double perovskite ReNiSr$_2$O$_6$; r2SCAN+U; unscreened Drude plasma frequency ħω_p: 1.43 eV; minimum principal-axis bare plasma energy ħω_p,min: 1.24 eV; lowest plasmon energy: 0.90 eV; optical transparency window width ΔE above the plasmon: 2.39 eV; solar absorptivity of the opaque material: 82 %; VLT (10 nm film): 90 %
rhombohedral Sc$_8$PTe$_3$S$_3$ (R$\bar{3}$m, #166); DFT (r2SCAN); unscreened Drude plasma frequency ħω_p: 2.23 eV; minimum principal-axis bare plasma energy ħω_p,min: 1.08 eV; lowest plasmon energy: 17.44 eV; solar absorptivity of the opaque material: 53 %; VLT (10 nm film): 43 %; bandwidth of hyperbolic dispersion: 0.00 eV
monoclinic Ga$_4$Pt$_2$Ca$_3$ (C2/m, #12); DFT (r2SCAN); unscreened Drude plasma frequency ħω_p: 4.08 eV; minimum principal-axis bare plasma energy ħω_p,min: 3.05 eV; lowest plasmon energy: 12.63 eV; plasmonic quality factor −ε$_1$/ε$_2$ at 633 nm: 0.34; solar absorptivity of the opaque material: 41 %; VLT (10 nm film): 30 %
orthorhombic Pt$_5$TaTi$_2$ (Ibam, #72); DFT (r2SCAN); unscreened Drude plasma frequency ħω_p: 2.43 eV; minimum principal-axis bare plasma energy ħω_p,min: 2.11 eV; lowest plasmon energy: 12.84 eV; solar absorptivity of the opaque material: 45 %; VLT (10 nm film): 19 %; bandwidth of hyperbolic dispersion: 0.00 eV
monoclinic Pd$_7$Sc$_3$Si$_4$ (C2/m, #12); DFT (r2SCAN); unscreened Drude plasma frequency ħω_p: 2.81 eV; minimum principal-axis bare plasma energy ħω_p,min: 2.33 eV; lowest plasmon energy: 17.24 eV; solar absorptivity of the opaque material: 43 %; VLT (10 nm film): 24 %; bandwidth of hyperbolic dispersion: 0.00 eV
Pd3AuZn4 (P4/mmm); DFT (r2SCAN); unscreened Drude plasma frequency ħω_p: 6.95 eV; minimum principal-axis bare plasma energy ħω_p,min: 6.52 eV; plasmonic quality factor −ε$_1$/ε$_2$ at 633 nm: 1.6; solar absorptivity of the opaque material: 25 %; VLT (10 nm film): 46 %; bandwidth of hyperbolic dispersion: 0.00 eV
tetragonal Ga$_3$Pt$_4$Ba$_2$Sb (P$\bar{4}$m2, #115); DFT (r2SCAN); unscreened Drude plasma frequency ħω_p: 3.98 eV; minimum principal-axis bare plasma energy ħω_p,min: 2.19 eV; lowest plasmon energy: 12.11 eV; plasmonic quality factor −ε$_1$/ε$_2$ at 633 nm: 0.57; solar absorptivity of the opaque material: 38 %; VLT (10 nm film): 31 %
orthorhombic GaAg$_5$Pd$_2$ (Pbam, #55); DFT (r2SCAN); unscreened Drude plasma frequency ħω_p: 5.08 eV; minimum principal-axis bare plasma energy ħω_p,min: 4.50 eV; plasmonic quality factor −ε$_1$/ε$_2$ at 633 nm: 1.5; solar absorptivity of the opaque material: 27 %; VLT (10 nm film): 41 %; bandwidth of hyperbolic dispersion: 0.00 eV
tetragonal SnZr$_2$Mg (I4/mmm, #139); DFT (r2SCAN); unscreened Drude plasma frequency ħω_p: 4.00 eV; minimum principal-axis bare plasma energy ħω_p,min: 2.42 eV; lowest plasmon energy: 15.69 eV; solar absorptivity of the opaque material: 47 %; VLT (10 nm film): 26 %; bandwidth of hyperbolic dispersion: 0.00 eV
MgZr5Ir6 (Immm); DFT (r2SCAN); unscreened Drude plasma frequency ħω_p: 4.58 eV; minimum principal-axis bare plasma energy ħω_p,min: 3.32 eV; lowest plasmon energy: 13.40 eV; plasmonic quality factor −ε$_1$/ε$_2$ at 633 nm: 0.07; solar absorptivity of the opaque material: 41 %; VLT (10 nm film): 23 %
tetragonal BiZr$_8$ (I4/mmm, #139); DFT (r2SCAN); unscreened Drude plasma frequency ħω_p: 2.90 eV; minimum principal-axis bare plasma energy ħω_p,min: 2.70 eV; lowest plasmon energy: 16.44 eV; plasmonic quality factor −ε$_1$/ε$_2$ at 633 nm: 0.13; solar absorptivity of the opaque material: 38 %; VLT (10 nm film): 21 %
Zr6Pb2O (P4/mnc); DFT (r2SCAN); unscreened Drude plasma frequency ħω_p: 2.27 eV; lowest plasmon energy: 15.65 eV; solar absorptivity of the opaque material: 43 %; VLT (10 nm film): 28 %; bandwidth of hyperbolic dispersion: 0.00 eV; mean ε2 over 800–2500 nm (interband only, no Drude term): 45
tetragonal Ga$_7$AgMg$_2$ (P$\bar{4}$m2, #115); DFT (r2SCAN); unscreened Drude plasma frequency ħω_p: 5.97 eV; minimum principal-axis bare plasma energy ħω_p,min: 3.83 eV; lowest plasmon energy: 13.54 eV; plasmonic quality factor −ε$_1$/ε$_2$ at 633 nm: 0.28; solar absorptivity of the opaque material: 29 %; VLT (10 nm film): 11 %
Sc4In (I4/mmm); DFT (r2SCAN); unscreened Drude plasma frequency ħω_p: 2.52 eV; minimum principal-axis bare plasma energy ħω_p,min: 1.05 eV; lowest plasmon energy: 12.85 eV; solar absorptivity of the opaque material: 47 %; VLT (10 nm film): 32 %; bandwidth of hyperbolic dispersion: 0.00 eV
tetragonal SnAuCa$_2$ (P4/mmm, #123); DFT (r2SCAN); unscreened Drude plasma frequency ħω_p: 5.73 eV; minimum principal-axis bare plasma energy ħω_p,min: 3.49 eV; lowest plasmon energy: 11.81 eV; plasmonic quality factor −ε$_1$/ε$_2$ at 633 nm: 0.46; solar absorptivity of the opaque material: 33 %; VLT (10 nm film): 37 %
hexagonal AuTi$_4$SiC$_2$ (P$\bar{6}$m2, #187); DFT (r2SCAN); unscreened Drude plasma frequency ħω_p: 2.94 eV; minimum principal-axis bare plasma energy ħω_p,min: 2.48 eV; lowest plasmon energy: 15.47 eV; solar absorptivity of the opaque material: 44 %; VLT (10 nm film): 24 %; bandwidth of hyperbolic dispersion: 0.00 eV
Zr2PdIn (P4/mmm); DFT (r2SCAN); unscreened Drude plasma frequency ħω_p: 4.50 eV; lowest plasmon energy: 12.98 eV; plasmonic quality factor −ε$_1$/ε$_2$ at 633 nm: 0.08; solar absorptivity of the opaque material: 43 %; VLT (10 nm film): 30 %; bandwidth of hyperbolic dispersion: 0.00 eV
tetragonal Ag$_4$Cu$_5$ (I4/mmm, #139); DFT (r2SCAN); unscreened Drude plasma frequency ħω_p: 8.73 eV; minimum principal-axis bare plasma energy ħω_p,min: 8.43 eV; plasmonic quality factor −ε$_1$/ε$_2$ at 633 nm: 2.6; solar absorptivity of the opaque material: 15 %; VLT (10 nm film): 44 %; bandwidth of hyperbolic dispersion: 0.00 eV
Y3Mg3PdCuZn (P-6); DFT (r2SCAN); unscreened Drude plasma frequency ħω_p: 3.71 eV; minimum principal-axis bare plasma energy ħω_p,min: 3.13 eV; lowest plasmon energy: 12.21 eV; plasmonic quality factor −ε$_1$/ε$_2$ at 633 nm: 0.48; solar absorptivity of the opaque material: 34 %; VLT (10 nm film): 28 %
tetragonal In$_2$AgIr$_2$Mg$_5$ (P4/mbm, #127); DFT (r2SCAN); unscreened Drude plasma frequency ħω_p: 4.27 eV; minimum principal-axis bare plasma energy ħω_p,min: 3.12 eV; lowest plasmon energy: 12.60 eV; plasmonic quality factor −ε$_1$/ε$_2$ at 633 nm: 0.47; solar absorptivity of the opaque material: 34 %; VLT (10 nm film): 25 %
tetragonal Ag$_4$Lu (I4/m, #87); DFT (r2SCAN); unscreened Drude plasma frequency ħω_p: 5.02 eV; minimum principal-axis bare plasma energy ħω_p,min: 4.96 eV; lowest plasmon energy: 10.08 eV; plasmonic quality factor −ε$_1$/ε$_2$ at 633 nm: 0.37; solar absorptivity of the opaque material: 38 %; VLT (10 nm film): 23 %
hexagonal Rh$_3$YGe$_2$ (P6$_3$/mmc, #194); DFT (r2SCAN); unscreened Drude plasma frequency ħω_p: 5.05 eV; minimum principal-axis bare plasma energy ħω_p,min: 3.81 eV; lowest plasmon energy: 18.90 eV; solar absorptivity of the opaque material: 45 %; VLT (10 nm film): 28 %; bandwidth of hyperbolic dispersion: 0.00 eV
orthorhombic Sn$_5$In$_6$Sr (Immm, #71); DFT (r2SCAN); unscreened Drude plasma frequency ħω_p: 5.40 eV; minimum principal-axis bare plasma energy ħω_p,min: 4.94 eV; lowest plasmon energy: 11.82 eV; plasmonic quality factor −ε$_1$/ε$_2$ at 633 nm: 0.91; solar absorptivity of the opaque material: 19 %; VLT (10 nm film): 11 %
tetragonal ordered Hf$_{0.5}$Zr$_{0.5}$Zn (P4/mmm, #123); DFT (r2SCAN); unscreened Drude plasma frequency ħω_p: 2.30 eV; lowest plasmon energy: 15.67 eV; solar absorptivity of the opaque material: 45 %; VLT (10 nm film): 17 %; bandwidth of hyperbolic dispersion: 0.00 eV; mean ε2 over 800–2500 nm (interband only, no Drude term): 32